Calculated properties

| Crystal | Symmetry | Case | Method | Remark | Result |
|---|---|---|---|---|---|
| Fe6ZnGe | P4/mmm | +1.6% biaxial strain in the (001) plane | DFT (PBEsol) | without LO-TO splitting | ω_max(Γ) 306 cm⁻¹ |
| CaLa2Ga | P4mm | - | DFT (PBEsol) | - | single-crystal elastic constant C13 23.92 GPa; single-crystal elastic constant C33 31.48 GPa; single-crystal elastic constant C44 26.86 GPa; direction-averaged ω_p 3.361 eV; ħω_p,ab 3.662 eV; Drude ħω_p (c-axis component) 2.658 eV |
| BaSrCuGe | R3m | - | optB88-vdW | - | volume 34.6 A^3/atom |
| Y2CSe | P63/mmc | - | mBEEF | - | volume 20.4 A^3/atom |
| V3Si2Ge4 | C2 | - | DFT (PBEsol) | - | bulk modulus B 162 GPa |
| BaGeO3 | R-3 | +1% biaxial strain in the (11-20) plane | PET-MAD-S 1.6 (machine-learned potential) | - | E(ε) − E(0) 1.605 meV/atom; mean in-plane stress σ_∥ (positive = tensile) 1.743 GPa |
| In2Al3As3Sb2 | Imm2 | - | EV93 | - | electron effective mass 0.09 m_0 |
| K2Na2PbO4 | C2/m | - | evGW0@r2SCAN | - | calculated E_g (direct) 2.413 eV |
| Sr2PbS4 | P21/m | - | DFT (PBEsol) | - | formation energy -1.20 eV per atom |
| TiSn2C3 | P63mc | - | DFT (r2SCAN) | - | wavenumber of the lowest-lying optical phonon at the Brillouin zone centre (negative if imaginary) 46.84 cm⁻¹; mean κ_lat (T = 300 K) 77.68 W/m·K; in-plane (⊥ c) lattice thermal conductivity at 300 K 96.39 W/m·K; κ_L along the c axis at 300 K 40.25 W/m·K; average κ_L at 300 K (isotopically pure) 104.3 W/m·K |
| Cu2In2SnSb | P-4m2 | - | hybrid DFT (HSE06) | - | calculated bandgap 0.00 eV |
| PtRh2Cd | Cmmm | - | r2SCAN+SOC | - | formation energy -0.06 eV per atom |
| Sr4HfGe3O12 | P-1 | - | DFT (PBEsol) | - | total (electronic + ionic) dielectric constant 25.4 |
| YVSe4 | I41/a | - | hybrid DFT (HSE06) | - | a 6.380 Å; unit-cell parameter c 14.70 Å; mass density 5.060 g/cm³; average nearest-neighbor distance 2.386 Å; Y–neighbour distance averaged over the 8 closest atoms 2.995 Å |
| CuC4N2H4Cl2 | C2/m | at 6 GPa | rVV10 | - | total magnetic moment per atom 0.08 μ_B/atom |
| Cd3Hg2Zn2Te7 | R3m | - | DFT (r2SCAN) | - | harmonic average of the effective mass of holes over crystal directions 0.143 m_0 |
| BeMg2O3 | Imm2 | - | r2SCAN+D3(BJ)-ATM | - | calculated E_g (direct) 4.946 eV |
| CaWO4 | P2/c | -1.6% biaxial strain in the (100) plane | DFT (r2SCAN) | - | distance from oxygen to the furthest atom in its first coordination sphere 2.387 Å; strain component in the direction normal to (100) 1.163 % |
| AlPS4 | I-4 | +1.5% biaxial strain in the (001) plane | DFT (r2SCAN) | - | strain component in the direction normal to (001) -1.597 % |
| NaLaSe2 | R-3m | - | DFT (PBEsol) | - | calculated E_g (direct) 2.571 eV |
| CaBi2ZrO6 | R-3 | - | DFT (r2SCAN) | - | calculated E_g (direct) 3.143 eV |
| orthorhombic tridymite (SiO2) | C2221 | -1% uniaxial strain along [001] | DFT-LDA | - | E(ε) − E(0) 0.394 meV/atom; uniaxial stress (tension positive) -0.413 GPa |
| Ga3AlP3As | Amm2 | - | hybrid DFT (HSE06) | - | volume 21.0 A^3/atom |
| CsK3AuCl3 | Pm-3m | +3% biaxial strain in the (111) plane | DFT (PBEsol) | - | calculated E_g (direct) 3.907 eV |